Relaxed structures from a DFT study of Cu substituting for Si at the coincidence interface of tetragonal MoSi2(110) with Si-terminated 3C-SiC(111)

They can include metastable forms and reference structures, such as a clean host or a free molecule. Learned potentials proposed many of the starting structures, and made any amorphous part.

A periodic cell (C36CuMo24Si83), relaxed in r2SCAN with the first 30 atoms held:
144
Lattice="9.0347 0 0 4.4959 7.8367 0 -0.4958 0.0552 24.0466" pbc="T T T"
Si 1.462 2.623 20.817
Si 4.448 2.596 20.824
Si 2.939 5.212 20.77
Si 4.48 7.847 20.835
Si 7.48 7.832 20.814
Si 10.461 7.825 20.773
Si 7.458 2.603 20.939
Si 5.952 5.205 20.933
Si 8.965 5.215 20.911
C 11.989 6.964 21.324
C 2.941 1.724 21.387
C 5.919 1.68 21.503
C 4.384 4.33 21.497
C 7.455 4.339 21.492
C 10.521 4.354 21.494
C 8.992 6.992 21.493
C 9.02 1.738 21.565
C 5.98 6.989 21.563
Si 11.907 6.914 23.203
Si 2.877 1.684 23.277
Si 9.576 2.962 23.502
Mo 2.838 4.301 23.549
Si 7.32 6.858 23.499
Mo 5.127 0.347 23.55
Mo 0.604 0.367 23.583
Si 7.329 1.659 23.645
Si 5.136 2.99 23.623
Si 5.071 5.556 23.643
Mo 7.377 4.29 23.733
Si 9.638 5.598 23.667
Si 2.205 0.951 1.712
Si 2.233 3.568 1.745
Si 4.484 7.502 1.722
Si 8.986 7.508 1.743
Si 6.726 0.93 1.777
Mo 4.47 2.262 1.779
Mo 8.996 2.267 1.812
Si 6.738 3.575 1.833
Si 4.436 4.88 1.777
Si 8.989 4.879 1.83
Mo 6.726 6.185 1.812
Mo 11.249 6.188 1.808
Mo 5.612 0.304 4.039
Si 3.35 1.612 4.026
Si 7.882 1.616 4.043
Si 5.591 2.909 4.032
Mo 3.34 4.222 4.043
Si 5.606 5.538 4.04
Si 10.131 5.538 4.041
Si 7.845 6.833 4.047
Si 12.363 6.831 4.048
Mo 1.094 0.305 4.051
Si 10.116 2.912 4.052
Mo 7.863 4.225 4.068
Mo 4.504 2.275 6.238
Si 6.738 0.954 6.306
Mo 8.991 2.268 6.313
Si 2.233 3.55 6.342
Si 6.744 3.577 6.325
Si 4.455 4.868 6.314
Si 8.98 4.87 6.336
Mo 6.726 6.174 6.306
Mo 11.236 6.178 6.292
Si 4.47 7.489 6.31
Si 8.979 7.512 6.321
Si 2.212 0.953 6.353
Cu 3.264 1.572 8.45
Mo 5.657 0.28 8.528
Si 5.549 2.886 8.519
Mo 3.321 4.266 8.548
Mo 1.001 0.258 8.598
Si 7.873 1.622 8.596
Si 10.136 2.846 8.649
Mo 7.86 4.206 8.623
Si 5.603 5.523 8.58
Si 10.109 5.521 8.615
Si 12.35 6.824 8.588
Si 7.816 6.899 8.562
Mo 4.462 2.29 10.628
Si 2.264 0.951 10.663
Si 8.973 7.513 10.702
Si 6.657 0.941 10.772
Si 2.246 3.557 10.848
Si 4.453 4.863 10.768
Mo 6.7 6.181 10.802
Mo 11.232 6.176 10.761
Si 6.683 3.568 10.875
Si 4.455 7.425 10.904
Mo 8.98 2.219 10.979
Si 8.98 4.906 10.971
Si 4.471 2.588 13.121
Si 1.44 2.643 13.24
Si 2.919 5.241 13.192
Si 6.017 5.272 13.219
Si 7.397 7.742 13.181
Si 10.49 7.8 13.199
Si 7.481 2.674 13.272
Si 8.969 5.184 13.294
Si 4.464 7.84 13.31
C 2.944 1.7 13.789
C 5.988 1.729 13.842
C 4.468 4.354 13.804
C 8.961 6.956 13.845
C 8.98 1.761 13.893
C 10.49 4.351 13.932
C 11.989 6.972 13.912
C 7.466 4.369 13.977
C 5.931 6.972 13.984
Si 2.954 1.725 15.713
Si 4.465 4.353 15.731
Si 5.98 1.739 15.753
Si 8.983 1.753 15.813
Si 10.483 4.344 15.795
Si 7.465 4.354 15.826
Si 5.951 6.965 15.832
Si 8.961 6.961 15.76
Si 11.985 6.964 15.8
C 1.461 0.881 16.422
C 4.462 0.87 16.373
C 7.481 0.874 16.424
C 2.964 3.462 16.377
C 5.958 3.475 16.427
C 4.449 6.08 16.432
C 10.466 6.091 16.406
C 8.973 3.485 16.457
C 7.466 6.094 16.453
Si 1.462 0.876 18.303
Si 4.463 0.866 18.271
Si 7.482 0.87 18.315
Si 2.958 3.47 18.273
Si 5.963 3.477 18.334
Si 8.963 3.48 18.349
Si 4.452 6.085 18.314
Si 7.461 6.079 18.343
Si 10.463 6.086 18.292
C 1.444 2.614 18.939
C 4.457 2.6 18.934
C 2.939 5.209 18.896
C 4.464 7.839 18.942
C 7.459 7.825 18.934
C 10.462 7.83 18.896
C 7.465 2.59 19.004
C 5.942 5.221 19
C 8.976 5.223 18.992

A periodic cell (C36CuMo24Si83), relaxed in r2SCAN with the first 30 atoms held:
144
Lattice="9.0347 0 0 4.4959 7.8367 0 -0.4958 0.0552 24.0466" pbc="T T T"
Si 1.462 2.623 20.817
Si 4.448 2.596 20.824
Si 2.939 5.212 20.77
Si 4.48 7.847 20.835
Si 7.48 7.832 20.814
Si 10.461 7.825 20.773
Si 7.458 2.603 20.939
Si 5.952 5.205 20.933
Si 8.965 5.215 20.911
C 11.989 6.964 21.324
C 2.941 1.724 21.387
C 5.919 1.68 21.503
C 4.384 4.33 21.497
C 7.455 4.339 21.492
C 10.521 4.354 21.494
C 8.992 6.992 21.493
C 9.02 1.738 21.565
C 5.98 6.989 21.563
Si 11.907 6.914 23.203
Si 2.877 1.684 23.277
Si 9.576 2.962 23.502
Mo 2.838 4.301 23.549
Si 7.32 6.858 23.499
Mo 5.127 0.347 23.55
Mo 0.604 0.367 23.583
Si 7.329 1.659 23.645
Si 5.136 2.99 23.623
Si 5.071 5.556 23.643
Mo 7.377 4.29 23.733
Si 9.638 5.598 23.667
Si 2.2 0.971 1.704
Si 2.227 3.591 1.737
Si 4.475 7.521 1.712
Si 8.98 7.529 1.735
Si 6.717 0.951 1.771
Mo 4.464 2.284 1.779
Mo 8.99 2.287 1.809
Si 6.731 3.596 1.828
Si 4.429 4.902 1.769
Si 8.981 4.9 1.825
Mo 6.72 6.205 1.808
Mo 11.241 6.21 1.806
Mo 1.08 0.344 4.038
Mo 5.597 0.346 4.038
Si 3.342 1.654 4.014
Si 7.866 1.656 4.034
Si 5.574 2.948 4.025
Si 10.1 2.951 4.032
Mo 3.329 4.261 4.039
Si 5.594 5.578 4.032
Si 10.121 5.581 4.034
Si 7.829 6.872 4.03
Si 12.349 6.871 4.034
Mo 7.849 4.264 4.063
Si 2.185 1.007 6.285
Si 6.714 1.009 6.299
Mo 4.461 2.322 6.269
Mo 8.972 2.328 6.3
Si 2.2 3.634 6.293
Si 6.729 3.638 6.307
Si 4.438 4.931 6.299
Si 8.96 4.93 6.327
Mo 6.708 6.235 6.297
Mo 11.22 6.241 6.291
Si 4.444 7.546 6.292
Si 8.969 7.548 6.288
Mo 1.07 0.378 8.499
Mo 5.581 0.378 8.518
Si 3.317 1.684 8.488
Si 5.591 3.002 8.526
Mo 3.305 4.293 8.514
Si 7.875 1.676 8.574
Si 10.076 2.983 8.617
Mo 7.841 4.301 8.611
Si 5.58 5.635 8.569
Si 10.11 5.613 8.613
Si 7.816 6.9 8.589
Si 12.355 6.909 8.646
Mo 4.453 2.365 10.607
Si 2.196 1.041 10.669
Si 6.693 1.027 10.714
Si 4.435 4.979 10.702
Mo 6.675 6.322 10.847
Mo 11.201 6.256 10.788
Si 8.953 7.644 10.818
Mo 9.007 2.349 10.897
Si 2.246 3.638 10.854
Si 6.666 3.638 10.876
Si 8.953 5.001 10.975
Cu 4.406 7.614 10.973
Si 4.467 2.545 13.117
Si 1.415 2.587 13.238
Si 2.922 5.197 13.206
Si 6.035 5.206 13.243
Si 7.439 7.706 13.212
Si 10.497 7.742 13.202
Si 7.52 2.617 13.265
Si 8.985 5.154 13.313
Si 4.472 7.797 13.333
C 2.945 1.665 13.796
C 5.999 1.686 13.82
C 4.476 4.312 13.804
C 10.497 4.302 13.937
C 8.979 6.914 13.893
C 12.002 6.924 13.922
C 8.988 1.699 13.951
C 7.487 4.317 13.98
C 5.953 6.919 13.975
Si 2.959 1.696 15.717
Si 5.988 1.705 15.744
Si 4.473 4.319 15.735
Si 8.99 1.711 15.836
Si 7.477 4.318 15.831
Si 10.49 4.311 15.801
Si 5.963 6.929 15.838
Si 8.972 6.93 15.783
Si 11.993 6.931 15.811
C 1.473 0.844 16.431
C 4.469 0.844 16.378
C 7.482 0.84 16.434
C 2.971 3.433 16.382
C 5.967 3.443 16.425
C 4.46 6.048 16.435
C 10.476 6.058 16.418
C 8.982 3.452 16.467
C 7.475 6.059 16.46
Si 7.482 0.85 18.32
Si 1.469 0.855 18.308
Si 4.468 0.851 18.274
Si 2.962 3.452 18.277
Si 5.968 3.457 18.334
Si 4.458 6.067 18.318
Si 7.465 6.059 18.349
Si 10.469 6.067 18.299
Si 8.967 3.462 18.354
C 1.449 2.597 18.94
C 4.461 2.586 18.936
C 2.945 5.193 18.899
C 4.467 7.823 18.944
C 7.465 7.808 18.937
C 10.463 7.814 18.9
C 7.468 2.573 19.006
C 5.946 5.204 19.001
C 8.98 5.206 18.995

A periodic cell (C36CuMo24Si83), relaxed in r2SCAN with the first 30 atoms held:
144
Lattice="9.0347 0 0 4.4959 7.8367 0 -0.4958 0.0552 24.0466" pbc="T T T"
Si 1.462 2.623 20.817
Si 4.448 2.596 20.824
Si 2.939 5.212 20.77
Si 4.48 7.847 20.835
Si 7.48 7.832 20.814
Si 10.461 7.825 20.773
Si 7.458 2.603 20.939
Si 5.952 5.205 20.933
Si 8.965 5.215 20.911
C 11.989 6.964 21.324
C 2.941 1.724 21.387
C 5.919 1.68 21.503
C 4.384 4.33 21.497
C 7.455 4.339 21.492
C 10.521 4.354 21.494
C 8.992 6.992 21.493
C 9.02 1.738 21.565
C 5.98 6.989 21.563
Si 11.907 6.914 23.203
Si 2.877 1.684 23.277
Si 9.576 2.962 23.502
Mo 2.838 4.301 23.549
Si 7.32 6.858 23.499
Mo 5.127 0.347 23.55
Mo 0.604 0.367 23.583
Si 7.329 1.659 23.645
Si 5.136 2.99 23.623
Si 5.071 5.556 23.643
Mo 7.377 4.29 23.733
Si 9.638 5.598 23.667
Si 2.218 0.936 1.707
Si 2.246 3.554 1.738
Si 4.494 7.487 1.713
Si 9 7.493 1.737
Si 6.737 0.914 1.772
Mo 4.483 2.247 1.78
Mo 9.009 2.253 1.811
Si 6.75 3.559 1.83
Si 4.448 4.864 1.773
Si 9 4.863 1.826
Mo 6.738 6.171 1.811
Mo 11.262 6.172 1.809
Mo 1.118 0.277 4.043
Mo 5.635 0.278 4.039
Si 3.378 1.586 4.019
Si 7.906 1.588 4.036
Si 5.61 2.878 4.03
Si 10.139 2.882 4.038
Mo 3.365 4.192 4.044
Si 5.631 5.508 4.034
Si 10.16 5.512 4.032
Si 7.867 6.803 4.034
Si 12.388 6.803 4.042
Mo 7.886 4.195 4.067
Si 2.242 0.906 6.295
Si 6.771 0.912 6.289
Mo 4.51 2.216 6.277
Mo 9.035 2.215 6.31
Si 2.255 3.532 6.316
Si 6.779 3.534 6.314
Si 4.492 4.823 6.301
Si 9.023 4.827 6.321
Mo 6.758 6.139 6.302
Mo 11.278 6.14 6.294
Si 4.512 7.447 6.306
Si 9.025 7.446 6.291
Mo 5.669 0.259 8.508
Si 3.389 1.554 8.527
Si 5.658 2.865 8.544
Mo 3.38 4.159 8.534
Mo 7.9 4.157 8.547
Mo 1.14 0.236 8.577
Si 7.935 1.559 8.581
Si 10.133 2.843 8.649
Si 5.654 5.479 8.586
Si 7.904 6.75 8.56
Si 12.407 6.768 8.576
Si 10.165 5.459 8.658
Mo 4.526 2.223 10.64
Si 9.078 7.398 10.691
Si 2.342 0.861 10.808
Si 6.725 0.894 10.754
Si 2.247 3.536 10.84
Si 6.845 3.503 10.84
Si 4.53 4.783 10.776
Mo 6.76 6.114 10.822
Mo 11.35 6.149 10.764
Si 4.536 7.361 10.867
Mo 9.067 2.08 10.962
Cu 9.043 4.826 10.972
Si 4.437 2.611 13.138
Si 1.392 2.653 13.246
Si 2.893 5.264 13.187
Si 5.978 5.291 13.227
Si 8.901 5.25 13.237
Si 7.366 7.82 13.227
Si 10.467 7.839 13.198
Si -0.063 0.046 13.323
Si 7.47 2.674 13.284
C 2.912 1.754 13.835
C 4.434 4.377 13.816
C 8.929 7.006 13.841
C 5.964 1.754 13.852
C 10.433 4.389 13.894
C 11.961 6.999 13.911
C 8.951 1.779 13.952
C 7.435 4.385 13.963
C 5.904 6.999 13.974
Si 2.929 1.753 15.738
Si 4.441 4.371 15.735
Si 5.96 1.757 15.764
Si 8.96 1.767 15.838
Si 7.443 4.369 15.823
Si 10.447 4.37 15.778
Si 5.928 6.985 15.833
Si 8.94 6.989 15.761
Si 11.963 6.985 15.801
C 1.442 0.895 16.436
C 4.44 0.892 16.383
C 7.458 0.888 16.44
C 2.933 3.492 16.375
C 5.937 3.494 16.429
C 4.429 6.099 16.432
C 7.446 6.111 16.445
C 10.443 6.112 16.4
C 8.951 3.505 16.462
Si 1.45 0.884 18.311
Si 4.451 0.878 18.278
Si 7.468 0.878 18.323
Si 2.94 3.486 18.274
Si 5.95 3.488 18.336
Si 4.44 6.097 18.315
Si 7.449 6.089 18.341
Si 10.45 6.097 18.29
Si 8.949 3.493 18.351
C 1.432 2.624 18.94
C 4.443 2.613 18.933
C 2.927 5.221 18.895
C 4.453 7.848 18.946
C 7.449 7.833 18.936
C 10.449 7.839 18.9
C 7.453 2.599 19.005
C 5.932 5.231 18.999
C 8.964 5.234 18.992

A slab (C36CuMo24Si83, net moment 8.6 μB), relaxed in r2SCAN with the first 30 atoms held:
144
Lattice="9.0347 0 0 4.4959 7.8367 0 0 0 34.61" pbc="T T F"
Si 11.976 5.209 14.015
Si 10.463 7.821 14.015
Si 9.02 0.008 14.079
Si 4.449 2.593 14.068
Si 10.499 2.619 14.06
Si 7.482 7.828 14.06
Si 7.46 2.6 14.18
Si 5.953 5.201 14.18
Si 8.967 5.21 14.155
C 2.943 1.721 14.632
C 11.991 6.961 14.568
C 5.921 1.676 14.744
C 4.386 4.327 14.744
C 7.457 4.336 14.736
C 10.523 4.35 14.737
C 8.995 6.988 14.737
C 9.022 1.736 14.808
C 5.981 6.987 14.808
Si 11.908 6.913 16.448
Si 2.877 1.683 16.521
Si 9.576 2.962 16.745
Si 7.32 6.857 16.745
Mo 5.128 0.347 16.794
Mo 0.604 0.366 16.828
Mo 2.838 4.3 16.794
Si 7.329 1.659 16.888
Si 5.136 2.991 16.867
Si 5.072 5.556 16.888
Si 9.637 5.598 16.912
Mo 7.377 4.289 16.978
Si 4.469 2.605 6.505
Si 7.476 2.604 6.509
Si 10.484 2.603 6.497
Si 5.964 5.213 6.509
Si 8.971 5.212 6.506
Si 11.987 5.212 6.515
Si 7.46 7.823 6.497
Si 10.472 7.828 6.515
Si 13.486 7.827 6.512
C 2.959 1.73 7.111
C 5.972 1.733 7.138
C 8.983 1.733 7.132
C 4.46 4.343 7.138
C 7.469 4.342 7.14
C 10.478 4.34 7.128
C 5.958 6.954 7.132
C 8.965 6.954 7.128
C 11.98 6.955 7.132
Si 2.959 1.73 9.01
Si 5.972 1.734 9.038
Si 8.982 1.734 9.032
Si 4.462 4.342 9.038
Si 7.467 4.341 9.039
Si 10.474 4.339 9.028
Si 5.959 6.953 9.032
Si 8.961 6.951 9.028
Si 11.979 6.955 9.033
C 4.46 0.86 9.647
C 2.951 3.466 9.647
C 10.468 6.08 9.649
C 1.459 0.862 9.651
C 7.481 0.861 9.663
C 5.968 3.473 9.685
C 8.97 3.472 9.678
C 4.455 6.086 9.663
C 7.46 6.077 9.678
Si 1.461 0.863 11.542
Si 4.463 0.858 11.535
Si 2.951 3.469 11.535
Si 10.466 6.078 11.539
Si 7.483 0.861 11.558
Si 5.969 3.474 11.59
Si 8.961 3.473 11.582
Si 4.456 6.087 11.558
Si 7.458 6.069 11.582
C 11.978 5.209 12.14
C 10.464 7.822 12.14
C 4.457 2.598 12.178
C 7.468 2.582 12.242
C 10.475 2.604 12.176
C 5.942 5.217 12.242
C 8.975 5.215 12.227
C 7.457 7.815 12.176
C 13.499 7.835 12.183
Si 1.71 1.007 18.999
Si 10.774 3.626 19.029
Si 8.492 7.565 19.029
Si 13.021 7.558 19.005
Si 6.228 0.985 19.063
Mo 3.976 2.319 19.073
Mo 8.5 2.322 19.102
Si 6.24 3.631 19.121
Si 3.94 4.936 19.063
Si 8.492 4.934 19.118
Mo 6.23 6.242 19.102
Mo 10.752 6.244 19.1
Mo 0.6 0.363 21.336
Mo 5.114 0.363 21.337
Si 2.859 1.672 21.315
Si 7.383 1.672 21.325
Si 5.088 2.962 21.324
Si 9.619 2.967 21.326
Mo 2.846 4.279 21.337
Si 5.111 5.596 21.325
Si 9.641 5.6 21.323
Si 7.347 6.891 21.326
Si 11.87 6.891 21.329
Mo 7.364 4.281 21.358
Si 1.716 1.009 23.602
Si 6.241 1.011 23.595
Mo 3.981 2.321 23.587
Mo 8.498 2.324 23.59
Si 6.24 3.63 23.595
Si 10.761 3.631 23.586
Si 3.969 4.933 23.595
Si 8.488 4.932 23.595
Mo 6.231 6.237 23.59
Mo 10.752 6.243 23.599
Si 8.491 7.55 23.586
Si 13.011 7.551 23.59
Mo 0.618 0.373 25.809
Mo 5.114 0.364 25.832
Mo 2.847 4.277 25.832
Mo 7.364 4.28 25.828
Si 2.861 1.672 25.87
Si 7.401 1.666 25.885
Si 5.094 2.965 25.862
Si 9.609 2.968 25.877
Si 5.114 5.614 25.885
Si 9.639 5.598 25.869
Si 7.343 6.881 25.877
Si 11.876 6.893 25.929
Mo 3.974 2.317 28.018
Si 1.646 0.969 28.092
Si 6.251 0.987 28.081
Mo 8.481 2.362 28.055
Si 6.224 3.62 28.075
Si 10.79 3.625 28.091
Si 8.477 4.925 28.074
Si 3.953 4.954 28.081
Mo 6.256 6.203 28.055
Mo 10.724 6.226 28.052
Si 8.501 7.578 28.091
Cu 13.007 7.549 28.307

A slab (C36CuMo24Si83, net moment 7.6 μB), relaxed in r2SCAN with the first 30 atoms held:
144
Lattice="9.0347 0 0 4.4959 7.8367 0 0 0 34.61" pbc="T T F"
Si 11.976 5.209 14.015
Si 10.463 7.821 14.015
Si 9.02 0.008 14.079
Si 4.449 2.593 14.068
Si 10.499 2.619 14.06
Si 7.482 7.828 14.06
Si 7.46 2.6 14.18
Si 5.953 5.201 14.18
Si 8.967 5.21 14.155
C 2.943 1.721 14.632
C 11.991 6.961 14.568
C 5.921 1.676 14.744
C 4.386 4.327 14.744
C 7.457 4.336 14.736
C 10.523 4.35 14.737
C 8.995 6.988 14.737
C 9.022 1.736 14.808
C 5.981 6.987 14.808
Si 11.908 6.913 16.448
Si 2.877 1.683 16.521
Si 9.576 2.962 16.745
Si 7.32 6.857 16.745
Mo 5.128 0.347 16.794
Mo 0.604 0.366 16.828
Mo 2.838 4.3 16.794
Si 7.329 1.659 16.888
Si 5.136 2.991 16.867
Si 5.072 5.556 16.888
Si 9.637 5.598 16.912
Mo 7.377 4.289 16.978
Cu 4.457 6.081 4.749
Si 4.472 2.618 6.538
Si 7.469 2.598 6.484
Si 10.495 2.598 6.473
Si 3.011 5.246 6.484
Si 5.909 5.246 6.48
Si 8.974 5.222 6.481
Si 4.452 7.76 6.481
Si 7.451 7.816 6.53
Si 10.486 7.822 6.545
C 2.961 1.731 7.111
C 5.975 1.733 7.139
C 8.985 1.708 7.067
C 7.45 4.354 7.073
C 10.502 4.353 7.064
C 8.967 6.953 7.129
C 4.463 4.334 7.198
C 5.968 6.959 7.192
C 11.975 6.959 7.194
Si 2.958 1.732 9.014
Si 5.976 1.735 9.042
Si 8.984 1.723 8.999
Si 7.46 4.346 9.007
Si 10.485 4.344 8.995
Si 8.963 6.949 9.032
Si 4.463 4.342 9.065
Si 5.961 6.954 9.059
Si 11.98 6.955 9.06
C 4.461 0.86 9.646
C 8.971 3.471 9.63
C 1.457 0.867 9.654
C 7.486 0.866 9.667
C 2.946 3.466 9.651
C 5.976 3.474 9.689
C 4.457 6.086 9.69
C 7.465 6.071 9.681
C 10.467 6.074 9.653
Si 1.459 0.866 11.543
Si 4.464 0.858 11.535
Si 2.947 3.47 11.536
Si 10.465 6.074 11.54
Si 7.486 0.864 11.559
Si 5.974 3.475 11.592
Si 8.961 3.473 11.562
Si 4.456 6.087 11.57
Si 7.46 6.065 11.583
C 11.977 5.208 12.144
C 10.466 7.822 12.138
C 9.003 0 12.188
C 4.458 2.599 12.176
C 7.472 2.584 12.24
C 10.472 2.607 12.174
C 5.943 5.217 12.248
C 8.975 5.21 12.224
C 7.457 7.814 12.174
Si 1.714 1.009 18.998
Si 10.776 3.627 19.03
Si 8.495 7.567 19.031
Si 13.024 7.559 19.006
Si 6.231 0.987 19.064
Mo 3.979 2.321 19.072
Mo 8.503 2.324 19.101
Si 6.243 3.632 19.122
Si 3.943 4.938 19.064
Si 8.495 4.936 19.118
Mo 6.234 6.244 19.101
Mo 10.755 6.245 19.099
Mo 0.605 0.367 21.332
Mo 5.12 0.366 21.337
Si 2.864 1.675 21.315
Si 7.388 1.676 21.327
Si 5.095 2.967 21.324
Si 9.625 2.97 21.328
Mo 2.851 4.283 21.337
Si 5.116 5.599 21.326
Si 9.646 5.603 21.323
Si 7.352 6.894 21.328
Si 11.876 6.894 21.329
Mo 7.37 4.285 21.357
Si 1.72 1.012 23.604
Si 6.251 1.018 23.598
Mo 3.991 2.327 23.578
Mo 8.502 2.332 23.587
Si 6.25 3.636 23.599
Si 10.766 3.635 23.588
Si 3.98 4.939 23.598
Si 8.496 4.937 23.602
Mo 6.24 6.238 23.587
Mo 10.761 6.249 23.6
Si 8.497 7.553 23.588
Si 13.019 7.556 23.585
Mo 0.631 0.382 25.793
Mo 5.118 0.371 25.824
Si 2.867 1.677 25.844
Mo 2.855 4.278 25.824
Mo 7.374 4.287 25.838
Si 7.409 1.65 25.908
Si 5.113 2.977 25.851
Si 9.616 2.971 25.88
Si 5.104 5.629 25.908
Si 9.655 5.608 25.883
Si 7.348 6.886 25.88
Si 11.889 6.901 25.913
Si 1.717 1.01 28.042
Mo 3.97 2.315 27.981
Mo 10.769 6.253 28.044
Si 6.196 1.038 28.121
Mo 8.485 2.341 28.055
Si 6.219 3.618 28.081
Si 10.797 3.628 28.083
Si 3.97 4.881 28.121
Si 8.493 4.935 28.069
Mo 6.24 6.218 28.055
Si 8.506 7.583 28.083

A slab (C36CuMo24Si83, net moment 8.6 μB), relaxed in r2SCAN with the first 30 atoms held:
144
Lattice="9.0347 0 0 4.4959 7.8367 0 0 0 34.61" pbc="T T F"
Si 11.976 5.209 14.015
Si 10.463 7.821 14.015
Si 9.02 0.008 14.079
Si 4.449 2.593 14.068
Si 10.499 2.619 14.06
Si 7.482 7.828 14.06
Si 7.46 2.6 14.18
Si 5.953 5.201 14.18
Si 8.967 5.21 14.155
C 2.943 1.721 14.632
C 11.991 6.961 14.568
C 5.921 1.676 14.744
C 4.386 4.327 14.744
C 7.457 4.336 14.736
C 10.523 4.35 14.737
C 8.995 6.988 14.737
C 9.022 1.736 14.808
C 5.981 6.987 14.808
Si 11.908 6.913 16.448
Si 2.877 1.683 16.521
Si 9.576 2.962 16.745
Si 7.32 6.857 16.745
Mo 5.128 0.347 16.794
Mo 0.604 0.366 16.828
Mo 2.838 4.3 16.794
Si 7.329 1.659 16.888
Si 5.136 2.991 16.867
Si 5.072 5.556 16.888
Si 9.637 5.598 16.912
Mo 7.377 4.289 16.978
Si 4.469 2.605 6.505
Si 7.476 2.604 6.509
Si 10.484 2.603 6.497
Si 5.964 5.213 6.509
Si 8.971 5.212 6.506
Si 11.987 5.213 6.515
Si 7.46 7.823 6.497
Si 10.472 7.828 6.515
Si 13.486 7.827 6.511
C 2.959 1.731 7.111
C 5.972 1.733 7.137
C 8.983 1.733 7.132
C 4.461 4.343 7.138
C 7.469 4.342 7.14
C 10.478 4.341 7.128
C 5.958 6.955 7.132
C 8.965 6.954 7.128
C 11.98 6.955 7.132
Si 2.959 1.73 9.01
Si 5.973 1.734 9.037
Si 8.982 1.734 9.032
Si 4.462 4.343 9.037
Si 7.467 4.341 9.039
Si 10.474 4.339 9.028
Si 5.959 6.953 9.032
Si 8.961 6.951 9.028
Si 11.979 6.955 9.033
C 4.46 0.86 9.647
C 2.951 3.466 9.647
C 10.469 6.08 9.649
C 1.459 0.862 9.651
C 7.482 0.861 9.663
C 5.968 3.473 9.685
C 8.97 3.472 9.678
C 4.455 6.086 9.663
C 7.46 6.078 9.678
Si 1.461 0.863 11.542
Si 4.463 0.858 11.535
Si 2.951 3.469 11.535
Si 10.466 6.078 11.539
Si 7.483 0.861 11.558
Si 5.969 3.474 11.59
Si 8.961 3.474 11.582
Si 4.456 6.087 11.558
Si 7.458 6.069 11.582
C 11.978 5.209 12.139
C 10.464 7.822 12.139
C 4.457 2.598 12.178
C 7.468 2.582 12.242
C 10.475 2.604 12.176
C 5.942 5.217 12.242
C 8.975 5.215 12.226
C 7.457 7.815 12.176
C 13.499 7.835 12.183
Si 1.711 1.007 19.001
Si 10.774 3.625 19.031
Si 8.491 7.566 19.031
Si 13.024 7.559 19.011
Si 6.23 0.987 19.065
Mo 3.975 2.319 19.067
Mo 8.501 2.324 19.098
Si 6.241 3.631 19.122
Si 3.942 4.937 19.065
Si 8.494 4.936 19.118
Mo 6.232 6.242 19.098
Mo 10.754 6.245 19.093
Mo 0.6 0.364 21.332
Mo 5.117 0.362 21.327
Si 2.857 1.671 21.321
Si 7.385 1.674 21.324
Si 5.092 2.965 21.324
Si 9.624 2.967 21.333
Mo 2.846 4.282 21.327
Si 5.113 5.597 21.324
Si 9.638 5.598 21.322
Si 7.349 6.895 21.333
Si 11.87 6.891 21.33
Mo 7.366 4.282 21.351
Mo 3.997 2.331 23.539
Si 6.237 1.012 23.588
Mo 8.496 2.328 23.583
Si 6.234 3.627 23.606
Si 10.775 3.615 23.611
Si 3.968 4.93 23.588
Si 8.49 4.933 23.598
Mo 6.233 6.235 23.583
Mo 10.745 6.239 23.578
Si 8.484 7.571 23.611
Si 13.012 7.552 23.581
Si 1.745 1.026 23.665
Mo 0.534 0.325 25.828
Mo 5.161 0.334 25.838
Mo 2.845 4.334 25.838
Mo 7.359 4.278 25.838
Cu 2.836 1.658 25.888
Si 7.379 1.69 25.864
Si 5.004 2.913 25.889
Si 9.662 2.912 25.861
Si 5.124 5.583 25.864
Si 9.627 5.591 25.866
Si 11.862 6.886 25.865
Si 7.321 6.955 25.861
Si 1.768 1.039 27.939
Mo 8.508 2.323 28.044
Mo 6.236 6.247 28.044
Mo 10.741 6.237 28.047
Si 6.246 0.98 28.082
Si 10.812 3.63 28.066
Si 6.279 3.652 28.062
Si 8.473 4.923 28.085
Si 3.945 4.953 28.082
Si 8.516 7.595 28.066
Si 13.037 7.566 28.099
Mo 4.045 2.358 28.161
